Computed values

| Crystal | Space group | Theory | Result |
|---|---|---|---|
| Fr₃Sb₂Cl₉ | P3̄m1 | r2SCAN+rVV10 | mh* (ab plane) 1.4 m_0; hole effective mass along [001] 0.56 m_0 |
| FrFe(SeO₄)₂ | R3̄ | DFT-HSE06 | highest Fe on-site moment magnitude within atom-centered spheres 4.10 μB |
| Zr₂TaPd | P4/mmm | DFT-r2SCAN | total DOS at the Fermi energy calculated with SOC 0.81 per eV per atom |
| CaPtAl₄ | Pmma | DFT-r2SCAN | reflectance at a wavelength of 450 nm 62 %; reflectance at a wavelength of 550 nm 61 %; reflectance at a wavelength of 633 nm 63 %; reflectance at a wavelength of 650 nm 62 % |
| KCu₂TeCl₈ | P1̄ | r2SCAN+U+rVV10 | K-site Vzz -2.04 ×10²¹ V/m²; asymmetry parameter η of the K EFG tensor 0.27; magnitude of e²qQ/h at the K site 2.97 MHz; highest K NQR frequency 1.50 MHz; Cu-site Vzz -6.75 ×10²¹ V/m²; asymmetry parameter η of the Cu EFG tensor 0.37 |
| Sc₄GeC₂ | Cmcm | DFT-r2SCAN | magnetization M 0.09 μB/atom |
| Cs₂Al₂O(AsO₄)₂ | P1̄ | DFT-r2SCAN | effective mass of electrons 0.49 m_0 |
| V₃Co₂₀B₆ | Fm3̄m | DFT-r2SCAN | V 3d partial density of states at the Fermi level per eV per V atom 0.82; Co 3d partial density of states at the Fermi level per eV per Co atom 0.90; B 2p partial density of states at the Fermi level per eV per B atom 0.16 |
| FeAgAl₂ | P4/mmm | DFT-r2SCAN | Fe 3d partial density of states at the Fermi level per eV per Fe atom 0.53; Ag 4d partial density of states at the Fermi level per eV per Ag atom 0.053; Al 3p partial density of states at the Fermi level per eV per Al atom 0.18 |
| LaCeO2S | P3m1 | DFT-r2SCAN | effective mass of electrons 3.00 m_0 |
| Mg₉AgIn₂ | P4/mmm | DFT-r2SCAN | calculated band gap 0.00 eV |
| La₂Pd₉Ag | P4/mmm | DFT-r2SCAN | ε′(633 nm) 6.6; absorptive part ε2 of the complex permittivity for 633 nm light 17 |
| manganese aluminum | I4₁/amd | DFT-r2SCAN | ε′(633 nm) -3.0; absorptive part ε2 of the complex permittivity for 633 nm light 18 |
| YSc₂RhGa₃Ge₂ | Amm2 | DFT-r2SCAN | wavelength of the dip in R(λ) 540 nm; dip reflectance 49 % |
| TiTaMn₂ | Fm3̄m | DFT-r2SCAN | site-resolved magnetic moment (Ti) -0.36 μB; site-resolved magnetic moment (Ta) -0.22 μB; site-resolved magnetic moment (Mn) 0.72 μB |
| TlYMgCl₆ | P3̄1c | DFT-HSE06 | calculated smallest direct gap 5.36 eV; bandgap calculated with spin–orbit coupling (SOC) 5.09 eV; calculated lowest direct bandgap including spin-orbit interaction 5.09 eV |